Calculated properties

With HSE06 hybrid DFT, we obtain for Cu_Ca (6-fold site) in trigonal As1 Ca2 Cl1 (P3m1) (biaxially strained by +1.5% in the ordered crystal's own (0001) plane, 1 out of 18) (remark: doubtful) a cell spin magnetic moment of 1 μ_B.